Calculated properties

C10H14O4Pt [No. 2], at p = 2 GPa by rVV10 (remark: doubtful: two programs disagree under rVV10) → electron effective mass 2.51 mₑ
ordered Cd0.2Hg0.4Zn0.4S [No. 160], at p = 8 GPa by hybrid DFT (HSE06) → electron effective mass 0.16 mₑ
C2H7N3S2 [No. 2], at p = 2 GPa by SOGGA → electron effective mass 1.42 mₑ
tantalum pentoxide [No. 55], uniaxially strained by -1% along [100] by DFT-PBEsol → electron effective mass 0.69 mₑ
H6PdRb2 [No. 225] by MGGAC → electron effective mass 0.72 mₑ
Cd2Mg6S5Te3 [P3m1] by DFT (r2SCAN) → electron effective mass 0.29 mₑ
B2In2N5Sc [No. 8] by DFT (r2SCAN) → electron effective mass 0.33 mₑ
BeZn3Se4 [P-43m], +1.5% uniaxial strain along [001] by MS-B86bl → electron effective mass 0.15 mₑ
C4H7I2NS2 [No. 9] by vdW-DF3-opt2 (remark: doubtful) → electron effective mass 7.43 mₑ
SnGe5SeTe5 [Cm] by DFT (r2SCAN) (remark: doubtful) → electron effective mass 0.18 mₑ
cadmium telluride [No. 166] by r2SCAN+D3(BJ) → electron effective mass 0.16 mₑ [lab value: CdTe (zincblende, F-43m): electron mass 0.1 m_e]
Br5ClGeRb2 [No. 107], +2.4% equibiaxial strain in (001) by MGGAC → electron effective mass 0.55 mₑ
C2H3N [Cmc21], at 3 GPa by r2SCAN+D3(BJ) → electron effective mass 0.97 mₑ
HgK2SiTe4 [No. 125], P-42m ordered phase, 100% dissimilar pairs by DFT (r2SCAN) (remark: doubtful) → electron effective mass 0.24 mₑ
pre-perovskite lead titanate, at p = 15 GPa by DFT (r2SCAN) → electron effective mass 1.03 mₑ
GeLi2S4Zn [No. 39] by DFT (r2SCAN) (remark: doubtful) → electron effective mass 0.79 mₑ
C7H5NO5 [No. 2], -0.75% equibiaxial strain in (001) by r2SCAN+D3(BJ)-ATM → electron effective mass 3.49 mₑ
CaK2Se4Ti [No. 10] by DFT (r2SCAN) → electron effective mass 0.65 mₑ
C40H42 [No. 2], at p = 1 GPa by mBEEF → electron effective mass 2.87 mₑ
AgSbSr2 [No. 225] by LMBJ (remark: doubtful: the gap is so narrow that the bands may be inverted) → electron effective mass 0.18 mₑ
MgZn3O4 [Pmc21], +3% shear strain between [010] and [001] by DFT (r2SCAN) → electron effective mass 0.25 mₑ
defect chalcopyrite mercury gallium selenide, uniaxially strained by +1% along [001] by DFT (r2SCAN) → electron effective mass 0.14 mₑ
Lu2MgO6Si [No. 148] by DFT (r2SCAN) → electron effective mass 0.43 mₑ
rutile germanium dioxide [No. 136] by WC → electron effective mass 0.23 mₑ